Simulation summary

AgAlP2Se6 (C2) by r2SCAN+rVV10 shifted to the HSE06 gap => RI (λ = 589 nm, ⊥ ab plane) 2.56, index of refraction along b at a wavelength of 589 nm 3.37, refractive index n along [100] at λ = 589 nm 3.37
Na2Tl3AgCl6 (C2/m) by r2SCAN+rVV10 shifted to the HSE06 gap => index of refraction along b at a wavelength of 589 nm 2.01, refractive index n along [100] at λ = 589 nm 2.02, RI (λ = 589 nm, ⊥ ab plane) 2.08
Tl3Sc2VS6 (C2/m) by r2SCAN shifted to the HSE06 gap => index of refraction along b at a wavelength of 589 nm 2.85, index of refraction at 27° to the a-axis for a wavelength of 589 nm 2.87, refractive index at 589 nm at 43° to the c axis 3.13
Sr3GaP3 (Pnma) by r2SCAN+rVV10 shifted to the HSE06 gap => refractive index n along [100] at λ = 589 nm 3.22, index of refraction along b at a wavelength of 589 nm 3.08, refractive index along the c axis at 589 nm 3.22
C11H24N2O4 (P1) by r2SCAN+rVV10 shifted to the HSE06 gap => refractive index at 589 nm at 32° to the c axis 1.54, 589 nm refractive index along an indicatrix axis inclined at 18° to b 1.59, index of refraction at 25° to the a-axis for a wavelength of 589 nm 1.64
C8H12N2NiO4S (Pmc21) by r2SCAN+rVV10 shifted to the HSE06 gap => refractive index n along [100] at λ = 589 nm 1.79, index of refraction along b at a wavelength of 589 nm 1.70, refractive index along the c axis at 589 nm 1.69
Rb2Cu2PdBr6 (C2/m) by r2SCAN+rVV10 shifted to the HSE06 gap => index of refraction at 8° to the a-axis for a wavelength of 589 nm 1.99, n(589 nm) nearly ⊥ ab 3.04, index of refraction along b at a wavelength of 589 nm 4.04
CsLi6NbO6 (R-3m) by r2SCAN shifted to the HSE06 gap => refractive index for 589 nm light polarised normal to the c axis 1.94, refractive index along the c axis at 589 nm 1.90
HgZn2Te3 (Cc) by r2SCAN shifted to the HSE06 gap + SOC => refractive index at 589 nm at 16° to the c axis 3.33, index of refraction along b at a wavelength of 589 nm 3.39, index of refraction at 35° to the a-axis for a wavelength of 589 nm 3.39
MgZrN2 (I4_1/amd) by r2SCAN shifted to the HSE06 gap => refractive index for 589 nm light polarised normal to the c axis 2.96, refractive index along the c axis at 589 nm 2.87
C4H11N2O6P (P2_1) by r2SCAN+rVV10 shifted to the HSE06 gap => index of refraction for 589 nm light polarized perpendicular to the bc-plane 1.54, index of refraction along b at a wavelength of 589 nm 1.58, refractive index along the c axis at 589 nm 1.59
NaClF2 (R-3m) by r2SCAN shifted to the HSE06 gap => refractive index for 589 nm light polarised normal to the c axis 1.38, refractive index along the c axis at 589 nm 1.91
FrAuPuSe3 (Cmcm) by r2SCAN+rVV10 shifted to the HSE06 gap => refractive index n along [100] at λ = 589 nm 2.27, index of refraction along b at a wavelength of 589 nm 2.66, refractive index along the c axis at 589 nm 1.39
BaAcBS4 (P2_1/m) by r2SCAN shifted to the HSE06 gap => index of refraction at 47° to the a-axis for a wavelength of 589 nm 2.36, index of refraction along b at a wavelength of 589 nm 2.37, refractive index at 589 nm at 29° to the c axis 2.42
Ra2PoBr2 (P-3m1) by r2SCAN shifted to the HSE06 gap + SOC => refractive index for 589 nm light polarised normal to the c axis 2.28, refractive index along the c axis at 589 nm 2.19
CrSbS4 (C2/m) by r2SCAN+rVV10 shifted to the HSE06 gap => index of refraction for 589 nm light polarized perpendicular to the bc-plane 2.97, index of refraction along b at a wavelength of 589 nm 3.53, refractive index along the c axis at 589 nm 4.48
Lu3IrO7 (P21/m) by r2SCAN shifted to the HSE06 gap => index of refraction along b at a wavelength of 589 nm 2.19, refractive index at 589 nm at 10° to the c axis 2.50, refractive index at 589 nm for light polarized almost perpendicular to the bc plane 3.03
K3Nd3US8 (R-3m) by r2SCAN+rVV10 shifted to the HSE06 gap => refractive index for 589 nm light polarised normal to the c axis 2.20, refractive index along the c axis at 589 nm 2.00
LaSmCr2O8 (I-4m2) by r2SCAN+U shifted to the HSE06 gap => refractive index for 589 nm light polarised normal to the c axis 2.07, refractive index along the c axis at 589 nm 2.19
CsRb2ZnH5 (I4/mcm) by r2SCAN shifted to the HSE06 gap => refractive index for 589 nm light polarised normal to the c axis 1.74, refractive index along the c axis at 589 nm 1.77
Ba8CoNb6O24 (P-3m1) by r2SCAN+U shifted to the HSE06 gap => refractive index for 589 nm light polarised normal to the c axis 2.25, refractive index along the c axis at 589 nm 2.17
Na2S4O6·2H2O (C2) by r2SCAN shifted to the HSE06 gap => refractive index at 589 nm at 51° to the c axis 1.64, index of refraction along b at a wavelength of 589 nm 1.66, index of refraction at 35° to the a-axis for a wavelength of 589 nm 1.81
KSb (P2_1/c) by r2SCAN+rVV10 shifted to the HSE06 gap => index of refraction at 6° to the a-axis for a wavelength of 589 nm 3.08, n(589 nm) nearly ⊥ ab 3.33, index of refraction along b at a wavelength of 589 nm 3.84
Hg2VO3(AsO4) (Cm) by r2SCAN shifted to the HSE06 gap => index of refraction at 29° to the a-axis for a wavelength of 589 nm 2.04, index of refraction along b at a wavelength of 589 nm 2.18, refractive index at 589 nm at 42° to the c axis 2.20